{"formula": "triclinic ZnHgIn2F10", "sg": "P-1", "xc": "DFT (LDA)", "remark": "doubtful: it includes the strain energy of another functional's geometry", "energy of mixing from ZnInF5 and HgInF5 in the C2/c structure [meV/atom]": 37.20}